We ran r²SCAN on Nb₇C₆ [R3̄, No. 148] and found that its highest vibration at Γ, without the longitudinal shift is 665 cm⁻¹.